DFT results

amorphous 1:3:6 indium-gallium-zinc oxide, Zn atom (bonded to 4 O and 1 H; to 4 O without the defect; 2.11 Å from the defect) at interstitial H (charge -1; as H on metal; nearest metals Zn at 1.7 Å, Ga at 1.9 Å, Zn at 2.1 Å, Ga at 2.4 Å and Zn at 2.9 Å)
functional: LAK on r2SCAN geometries
remark: such values missed their lab check; a learned potential made the glass; usually not the lowest form at this charge
⁶⁷Zn NQCC (C_Q): -15.9 MHz